Simulation summary

crystal; space group; theory; separation between the STH level and the top of the valence band [eV]; self-trapping energy EST of a hole [eV]
Ca4O3(OH)2; P-3m1; r2SCAN+rVV10; 1.39; 0.39
(NH4)2Zn2P6O18·8H2O; P-1; r2SCAN+rVV10; 3.66; 1.34
Be2Na2O3; P21/c; r²SCAN; 2.60; 0.86
KTbF4; I41/amd; r²SCAN; 4.87; 2.13
H3O9P3Sc2; P63/m; r²SCAN; 2.58; 1.10
HgK2O6Se2; R-3m; r²SCAN; 1.71; 0.69
NaPF6; Fm-3m; r²SCAN; 5.49; 1.87
DyLiO2; Pnma; r²SCAN; 1.62; 0.54